DFT results

Within PET-OMat-S (machine-learned potential), manganese iron nitride (Mn2Fe2N) (space group Cmmm, #65) (uniaxial strain ∥ [001]: -0.75%) is found to have a mean atomic volume of 10.3 Å³ per atom.
Within MACE-MPA-0+D3(BJ) (machine-learned potential), ordered Ga0.5Al0.5N (space group Pmn21, #31) is found to have a Voigt–Reuss–Hill shear modulus of 107.7 GPa, a Young's modulus (Voigt–Reuss–Hill average) of 269.9 GPa, a Poisson's ratio (Hill) of 0.253, an estimated Vickers hardness (empirical correlation) of 16.27 GPa, a longitudinal sound speed in the polycrystalline material of 8.281 km s⁻¹ and a transverse wave speed cT in a polycrystalline solid of 4.764 km s⁻¹.
HfGeSi4N8 (space group R3m) (-3% biaxial strain in the (10-10) plane, other dimensions held) was studied in PBE0@PBE, where its calculated direct band gap equals 3.492 eV.
Within GLLB-SC, barium lead titanium oxide (BaPbTi2O6) (space group Amm2, #38) (remark: doubtful) is found to have a hole effective mass (harmonic mean over directions) of 1.115 m₀.
Within DFT-PBE, L10 ZnPd (space group P4/mmm) (on the lattice of FePd) is found to have a mean nearest-neighbor separation of 2.689 Å and an average Zn-site bond length (12 nearest neighbors) of 2.698 Å.
indium gallium aluminum nitride (InGa2Al3N6) (space group Cm, #8) (under biaxial strain of -2.4% in the (010) plane) was studied in DFT-PBE, where its total energy per atom referenced to zero strain equals 15.37 meV per atom and its average in-plane stress (σxx + σyy)/2 (tensile > 0) equals -8.581 GPa.
tantalum pentoxide (space group Pmmn, #59) (under biaxial strain of -1% in the (001) plane) was studied in DFT-PBE, where its longest O bond length in the first coordination shell equals 2.200 Å and its lattice strain perpendicular to the (001) planes equals 0.627 %.
hexagonal close-packed titanium was studied in DFT-PBEsol, where its c-axis resistivity–mean free path product equals 9.692 10⁻¹⁶ Ω m².